DFT results

- intermetallic IrPd4In5 (P4/mmm): DFT-r2SCAN K0 145 GPa
- lead vanadium oxide (Pb3V2O8) (P21/c): r2SCAN shifted to the HSE06 gap n(589 nm) at 13° from the a axis 2.27, refractive index at 589 nm for light polarized along b 2.29, refractive index at 589 nm at 37° to the c axis 2.38